Computed values

Crystal & Symmetry & Method & Remark & Hill shear modulus [GPa] & Polycrystalline Young's modulus (Hill) [GPa] & νH & Longitudinal wave velocity of the polycrystalline aggregate [km s⁻¹] & Transverse wave speed cT in a polycrystalline solid [km s⁻¹] & Debye temperature from elastic constants [K] \\
\hline
marcasite FeTe2 & - & PBE & - & 70.60 & 168.5 & 0.193 & 4.870 & 3.003 & 352.0 \\
HfVS4 & P-4m2 & MACE-MPA-0 (machine-learned potential) & doubtful & 19.47 & 54.92 & 0.410 & 4.863 & 1.896 & 242.9 \\